## monoclinic Ga<sub>7</sub>BN<sub>8</sub> (Cm)
r²SCAN results
ΔH<sub>f</sub>: -0.61 eV atom⁻¹

## trigonal Sr<sub>3</sub>P<sub>2</sub>O<sub>2</sub>S<sub>6</sub> (P-3)
a calculation of effective masses (r²SCAN on HSE06's structure, without spin-orbit coupling) results
splitting between the spin-up and spin-down conduction band minima: 0.00 eV
vertical energy gap from the conduction band edge to the next band up: 1.05 eV
minimum splitting between the top two valence bands near the VBM: 0.06 eV
smallest principal effective mass of holes: 1.53 mₑ
largest principal effective mass of holes: 4.88 mₑ
splitting between the spin-up and spin-down valence band maxima: 0.00 eV

## Sr4Rh (Cmce)
r²SCAN results
ratio of the second-largest to the largest principal plasma energy: 0.96
solar absorptance of a flat surface: 41 %
daylight transmittance at a film thickness of 10 nm: 50 %
localised surface plasmon Q factor (−ε<sub>1</sub>/ε<sub>2</sub>) for 633 nm light: 0.63
reflectance R at λ = 633 nm: 55 %
reflectance difference between polarizations at 633 nm: 4 points

## monoclinic Co<sub>3</sub>Ni<sub>7</sub> (C2/m)
r²SCAN results
ratio of the second-largest to the largest principal plasma energy: 0.97
solar absorptance of a flat surface: 28 %
daylight transmittance at a film thickness of 10 nm: 18 %
localised surface plasmon Q factor (−ε<sub>1</sub>/ε<sub>2</sub>) for 633 nm light: 0.49
reflectance R at λ = 633 nm: 67 %
reflectance difference between polarizations at 633 nm: 3 points

## hexagonal ordered Zr<sub>0.5</sub>Ti<sub>0.5</sub>As (P6<sub>3</sub>mc), (20-21) facet
r²SCAN results
E<sub>surf</sub>: 1.25 J m⁻²

## tetragonal LaMgAl<sub>3</sub> (I-4m2)
anisotropic Eliashberg theory in r²SCAN results
anisotropic Eliashberg T<sub>c</sub> (r2SCAN, with any spin-orbit correction): 0.3 K

## cubic KBaLaWO<sub>6</sub> (F-43m)
r²SCAN results
ΔH<sub>f</sub>: -2.90 eV atom⁻¹

## tetragonal Zn<sub>2</sub>SiS<sub>4</sub> (I-42m), (101) facet
r²SCAN results
E<sub>surf</sub>: 0.37 J m⁻²

## tetragonal Hf<sub>4</sub>PdAg (P4/mmm), (001) facet
r²SCAN results
E<sub>surf</sub>: 1.48 J m⁻²

## Cu2FeSnSe4 (I-42m)
r²SCAN results
bulk modulus B: 64 GPa

## MgMnTe2 (P-4m2)
HSE results
calculated minimum direct band gap: 3.23 eV
calculated SOC-corrected band gap: 3.05 eV

## tetragonal YIr<sub>3</sub>P (I4mm)
r²SCAN results
room-temperature resistivity: 33.0 μΩ cm

## pseudobrookite-type Sc<sub>2</sub>TiO<sub>5</sub>
r²SCAN+rVV10 results
ΔH<sub>f</sub>: -3.70 eV atom⁻¹

## Rh4Zn3Ge (P4/mmm)
r²SCAN, Reuss's bound at 300 K results
bulk modulus in the Reuss approximation at T = 300 K from the r2SCAN meta-GGA: 194.7 GPa

## Ti5Zn2Al (P4/mmm)
r²SCAN results
bulk modulus B: 114 GPa

## monoclinic (C<sub>5</sub>H<sub>6</sub>N<sub>5</sub>)<sub>2</sub>Cl<sub>2</sub>·H<sub>2</sub>O (P2/c)
DD-RSH-CAM results
calculated DD-RSH-CAM direct–fundamental gap difference E<sub>g</sub>,dir − E<sub>g</sub>: 0.00 eV